Calculations on Y2Pd4CuSb3 (P-4m2) with DFT-r2SCAN yield an ε″ (interband, 3 eV) of 10 and an ε″ (interband, 5 eV) of 6.6.
Calculations on orthorhombic intermetallic AgAu6In (Amm2) with DFT-r2SCAN yield an ε″ (interband, 3 eV) of 7.7 and an ε″ (interband, 5 eV) of 4.4.
Calculations on rhombohedral calcium yttrium scandium selenide (Ca4Y3ScSe8) (R-3m) with DFT-r2SCAN yield an ε″ (interband, 3 eV) of 0.69 and an ε″ (interband, 5 eV) of 5.9.
Calculations on CaCo2Ga (P63/mmc) with DFT-r2SCAN yield an ε″ (interband, 3 eV) of 9.2 and an ε″ (interband, 5 eV) of 4.6.
With DFT-r2SCAN, we obtain for tetragonal intermetallic Ba2Pt4CuIn3 (P-4m2) an ε″ (interband, 0.5 eV) of 70, an ε″ (interband, 0.75 eV) of 37, an ε″ (interband, 1 eV) of 35, an ε″ (interband, 1.25 eV) of 21, an ε″ (interband, 1.5 eV) of 18 and an ε″ (interband, 2 eV) of 12.
Calculations on cubic Mg6Si2N (Fm-3m) with DFT-r2SCAN yield an ε″ (interband, 3 eV) of 21 and an ε″ (interband, 5 eV) of 5.6.
Calculations on ScCo2Si4 (Pnma) with DFT-r2SCAN yield an ε″ (interband, 0.5 eV) of 34, an ε″ (interband, 0.75 eV) of 24, an ε″ (interband, 1 eV) of 17, an ε″ (interband, 1.25 eV) of 14, an ε″ (interband, 1.5 eV) of 16 and an ε″ (interband, 2 eV) of 20.
Calculations on Sr2ScS3 (P-3m1) with DFT-r2SCAN yield an ε″ (interband, 3 eV) of 0.54 and an ε″ (interband, 5 eV) of 5.4.